Calculated properties

| crystal | symmetry | case | method | root-mean-square displacement of Fe along one axis at 0 K by r2SCAN+U [Å] | root-mean-square displacement of Fe along one axis at 298 K by r2SCAN+U [Å] |
|---|---|---|---|---|---|
| ferric oxide | C2/m | element: Fe | harmonic phonons (r²SCAN+U, with PBEsol+U's Born charges) | 0.0405 | 0.078 |